crystal  space group  system  method  remark  result
orthorhombic LaInO3  Pnma  -  a photodiode's simulation (drift-diffusion, with HSE06's gap and AMSET on r²SCAN's bands)  -  photodiode 3 dB bandwidth 3.34 GHz; efficiency-bandwidth product 3.34 GHz; saturation current density J_sat 478.5 A/cm²; photodiode quantum efficiency (QE) at 193 nm 100 %
Rb2PtC2  P-3m1  -  a photodiode's simulation (drift-diffusion, with HSE06's gap and AMSET on r²SCAN's bands)  -  photodiode 3 dB bandwidth 1.45 GHz; efficiency-bandwidth product 1.45 GHz; saturation current density J_sat 66.79 A/cm²; photodiode quantum efficiency (QE) at 193 nm 100 %
BaGe7N10  Pc  -  a photodiode's simulation (drift-diffusion, with HSE06's gap and AMSET on r²SCAN's bands)  for evenly absorbed light, since the calculation absorbs none  photodiode 3 dB bandwidth 0.07 GHz; saturation current density J_sat 23.9 A/cm²
MgGaON  Pca21  -  a photodiode's simulation (drift-diffusion, with HSE06's gap and AMSET on r²SCAN's bands)  for evenly absorbed light, since the calculation absorbs none  photodiode 3 dB bandwidth 25.81 GHz; saturation current density J_sat 6274.0 A/cm²
Ag3HgI3  C2/m  -  a photodiode's simulation (drift-diffusion, with HSE06's gap and AMSET on r²SCAN's bands)  -  photodiode 3 dB bandwidth 1.72 GHz; efficiency-bandwidth product 1.72 GHz; saturation current density J_sat 57.9 A/cm²; photodiode quantum efficiency (QE) at 355 nm 100 %
LaGaTe2  P21/m  -  a photodiode's simulation (drift-diffusion, with HSE06's gap and AMSET on r²SCAN's bands)  -  photodiode 3 dB bandwidth 14.90 GHz; efficiency-bandwidth product 14.90 GHz; saturation current density J_sat 2887.9 A/cm²
NaLiTe  Pnma  wavelength: 315, thickness: 2000, diameter: 80, bias: 5, gap: HSE06, bands: semilocal, hole mobility: 1  a photodiode's simulation (drift-diffusion from r²SCAN and HSE06, with an input set by hand)  with an input set by hand  photodiode 3 dB bandwidth 2.04 GHz; photodiode quantum efficiency (QE) at 315 nm 100 %; efficiency-bandwidth product 2.04 GHz; saturation current density J_sat 165.6 A/cm²
Ag2ZnSnTe4  I-4  -  a photodiode's simulation (drift-diffusion, with HSE06's gap and carriers and r²SCAN's spectrum)  -  photodiode 3 dB bandwidth 27.63 GHz; efficiency-bandwidth product 27.58 GHz; saturation current density J_sat 2872.3 A/cm²; photodiode quantum efficiency (QE) at 980 nm 100 %
Ba3Al2P4  Pnma  -  a photodiode's simulation (drift-diffusion, with HSE06's gap and AMSET on r²SCAN's bands)  -  photodiode 3 dB bandwidth 0.56 GHz; efficiency-bandwidth product 0.56 GHz; saturation current density J_sat 45.9 A/cm²; photodiode quantum efficiency (QE) at 355 nm 100 %
Ag2WSe4  I-42m  -  a photodiode's simulation (drift-diffusion, with HSE06's gap and carriers and r²SCAN+rVV10's spectrum)  for evenly absorbed light, since the calculation absorbs none  photodiode 3 dB bandwidth 13.56 GHz; saturation current density J_sat 4302.8 A/cm²
Sm2Ge2O7  C2/m  -  a photodiode's simulation (drift-diffusion, with HSE06's gap and AMSET on r²SCAN's bands)  -  photodiode 3 dB bandwidth 1.91 GHz; efficiency-bandwidth product 1.91 GHz; saturation current density J_sat 267.7 A/cm²; photodiode quantum efficiency (QE) at 193 nm 100 %
thortveitite (Sc2Si2O7)  C2/m  wavelength: 193, thickness: 2000, diameter: 50, bias: 3, gap: HSE06, bands: semilocal, electron mobility: 41  a photodiode's simulation (drift-diffusion from r²SCAN and HSE06, with an input set by hand)  with an input set by hand; for evenly absorbed light, since the calculation absorbs none  photodiode 3 dB bandwidth 0.52 GHz; saturation current density J_sat 137.9 A/cm²
Zn2Ge3O8  P4332  -  a photodiode's simulation (drift-diffusion, with HSE06's gap and AMSET on r²SCAN's bands)  -  photodiode 3 dB bandwidth 9.26 GHz; efficiency-bandwidth product 9.26 GHz; saturation current density J_sat 919.3 A/cm²; photodiode quantum efficiency (QE) at 248 nm 100 %
Hg3HfS2Cl6  P21/c  -  a photodiode's simulation (drift-diffusion, with HSE06's gap and AMSET on r²SCAN's bands)  -  photodiode 3 dB bandwidth 1.33 GHz; efficiency-bandwidth product 1.33 GHz; saturation current density J_sat 204.8 A/cm²; photodiode quantum efficiency (QE) at 266 nm 100 %
NaBaTeF  P4/nmm  wavelength: 230, thickness: 2000, diameter: 50, bias: 3, gap: HSE06, bands: semilocal  a photodiode's simulation (drift-diffusion, with HSE06's gap and AMSET on r²SCAN's bands)  -  photodiode 3 dB bandwidth 0.40 GHz; photodiode quantum efficiency (QE) at 230 nm 100 %; efficiency-bandwidth product 0.40 GHz; saturation current density J_sat 22.7 A/cm²
BaSrCe2O6  P21/m  -  a photodiode's simulation (drift-diffusion, with HSE06's gap and AMSET on r²SCAN's bands)  -  photodiode 3 dB bandwidth 0.58 GHz; efficiency-bandwidth product 0.58 GHz; saturation current density J_sat 101.8 A/cm²; photodiode quantum efficiency (QE) at 248 nm 100 %